Calculated properties

Q: What does AM05 give for rhombohedral As2 Ba1 Cu4 (R-3m, #166)?
A: The N(E) within ~0.2 eV of E<sub>F</sub> is 0.268 states/eV per atom.

Task: estimate the PBEsol result for cubic N1 Ni3 Sn1 (Pm-3m, #221) ((111) plane strained biaxially by +3%, remaining dimensions unchanged).
Answer: N(E) within ~0.2 eV of E<sub>F</sub> 0.813 states/eV per atom, ΔE vs. the undeformed cell 25.26 meV atom⁻¹ and average of the two in-plane principal stresses (tension taken as positive) 10.85 GPa

Q: What does r²SCAN give for monoclinic Cu1 Ir2 Rh2 (Cm, #8) (P = 20 GPa)?
A: The N(E) within ~0.2 eV of E<sub>F</sub> is 0.860 states/eV per atom.

Q: What does WC give for tetragonal Cu5 Si1 Sn1 (P4/mmm, #123)?
A: The N(E) within ~0.2 eV of E<sub>F</sub> is 0.279 states/eV per atom.

Q: What does MS1 give for rhombohedral C1 Hf2 Sb1 (R-3m, #166) (with the lattice vectors of Ti<sub>2</sub>CSb)?
A: The N(E) within ~0.2 eV of E<sub>F</sub> is 0.484 states/eV per atom and the average Fermi velocity is 5.745 10⁵ m/s.

Q: What does PBEsol give for cubic Cu3 Li1 (Pm-3m, #221)?
A: The N(E) within ~0.2 eV of E<sub>F</sub> is 0.344 states/eV per atom.

Q: What does MS1 give for rhombohedral Al4 Ti1 (R-3m, #166)?
A: The N(E) within ~0.2 eV of E<sub>F</sub> is 0.486 states/eV per atom.

Q: What does HSE06 give for monoclinic Cu1 Mo3 (P2/m, #10)?
A: The N(E) within ~0.2 eV of E<sub>F</sub> is 0.510 states/eV per atom and the average Fermi velocity is 4.791 10⁵ m/s.

Q: What does LDA give for tetragonal Au3 Ca1 Ti2 (P4/mmm, #123)?
A: The N(E) within ~0.2 eV of E<sub>F</sub> is 1.300 states/eV per atom, the degree of spin polarisation around E<sub>F</sub> is 1.10 % and the largest local spin magnetic moment μ<sub>spin</sub> is 0.168 μ_B.

Task: estimate the LDA+SOC result for SnCSi (Imm2) (+2.4% biaxial strain in the (001) plane).
Answer: N(E) within ~0.2 eV of E<sub>F</sub> 0.176 states/eV per atom

Q: What does mBEEF give for PdSnF6 (R-3)?
A: The N(E) within ~0.2 eV of E<sub>F</sub> is 0.795 states/eV per atom.

Task: estimate the OFR2 result for Ta2NbIn (P4/mmm).
Answer: N(E) within ~0.2 eV of E<sub>F</sub> 0.554 states/eV per atom

Task: estimate the MS2 result for tetragonal Al1 Hf1 In1 Nb1 (P4mm, #99).
Answer: N(E) within ~0.2 eV of E<sub>F</sub> 0.467 states/eV per atom and average Fermi velocity 4.220 10⁵ m/s

Q: What does HSE06 give for orthorhombic C3 Ge1 Sn1 Zr3 (Pmm2, #25)?
A: The N(E) within ~0.2 eV of E<sub>F</sub> is 0.324 states/eV per atom.

Task: estimate the rVV10 result for tetragonal N3 Sc2 Ti1 (I4/mmm, #139).
Answer: N(E) within ~0.2 eV of E<sub>F</sub> 0.230 states/eV per atom

Q: What does BEEF-vdW give for 2H-niobium(IV) sulfide (P6<sub>3</sub>/mmc, #194)?
A: The N(E) within ~0.2 eV of E<sub>F</sub> is 0.947 states/eV per atom.